First-principles data

crystal	symmetry	case	theory	remark	result	expt.
ordered Si2.5Ge0.5N4	#6	-	DFT-r2SCAN	-	calculated energy band gap 4.68 eV	-
γ-AlTi	#123	-2.4% biaxial strain in the (100) plane	MACE-MPA-0 (machine-learned potential)	without LO-TO splitting	maximum zone-center phonon frequency (no LO-TO splitting) 306 1/cm	-
AlGa5P4As2	#8	-3% biaxial strain in the (100) plane	HSE06@PBE	-	calculated energy band gap 1.76 eV	-
ordered Mg0.2Zn0.8O	#166	+1.12% shear strain between [0001] and [11-20]	DFT-PBE	-	directionally averaged hole effective mass (harmonic mean) 1.114 m_0; strain energy 0.227 meV/atom; σ_shear 0.637 GPa	-
V2SeTe3	P-3m1	-	DFT-PBE	-	density of states within about 0.4 eV of the Fermi energy 0.516 states/eV per atom; spin polarisation near the Fermi level -19.19 %; largest on-site spin moment 1.183 Bohr magnetons	-
Sr5Rh10Co4Si10	Fmmm	-	DFT-PBE	-	volume 16.7 Å^3/atom	-
YGa3N4	#215	on the lattice of Ga3InN4	DFT-PBEsol	-	VRH Poisson's ratio 0.376; speed of sound (longitudinal, polycrystalline) 6.566 km/s; polycrystalline shear wave velocity 2.932 km/s; elastic-constant Debye temperature T_D 426.4 K	-
FeNi	#166	-	DFT-PBE	-	magnetic moment per atom 1.61 Bohr magnetons per atom	Fe0.5Ni0.5 (alloy, Fm-3m): saturation moment per atom = 1.56 μB (single crystal, 300 K, disordered, volume magnetization)